First-principles data

Within RPBE + defect scattering theory, an interstitial Ru atom in Ni$_{2}$Al$_{3}$ (P-3m1, no. 164) (remark: not checked against measurements) is found to have a Tr(Δρ$_{0}$)/(3c) (c → 0) of 13.4 μΩ cm per at.%. Within LAK on r²SCAN geometries, an O atom (bonded to 4 In; 3.34 Å from the defect) at an O vacancy (charge +2; the missing O was bonded to 3 In and 1 Zn; nearest metals Zn at 2.1 Å, In at 2.4 Å, In at 2.7 Å, In at 2.8 Å and Ga at 3.2 Å) in non-crystalline In–Ga–Zn oxide with [In]:[Ga]:[Zn] = 4:1:1 (remark: such values missed their lab check; a learned potential made the glass; includes a lasting rearrangement of the glass; the sign means little, as η is near 1) is found to have a ¹⁷O NMR quadrupolar coupling parameter C_Q of 2.50 MHz.